Computed values

Task: estimate the r2SCAN with semicore states result for an In atom (bonded to 6 O at 2.11 to 2.29 Å) in amorphous indium gallium zinc oxide with an atomic ratio of In:Ga:Zn = 2:1:1 (defect-free, quenched sample 8) (remark: such values missed their lab check, which had only other elements; a learned potential made the glass).
Answer: ¹¹⁵In NMR quadrupolar coupling parameter C_Q 269 MHz